With r2SCAN+D4, we obtain for In2BPBi2 (I-4m2) a density of states within about 0.4 eV of the Fermi level of 0.212 states/eV per atom.
Calculations on ZrTiMn2Co2 (Imm2) (superlattice with 1/1 periodicity) with PET-OMat-S (machine-learned potential) yield a volume of 13 Å³ per atom.
With DFT (LDA), we obtain for a sheet of SiP a calculated smallest direct gap of 2.144 eV.
Calculations on TiNbFe3Pt3 (Pmm2) (superlattice with 1/1 periodicity) with DFT (r2SCAN) (remark: doubtful) yield a net moment of 0.6 μB per atom.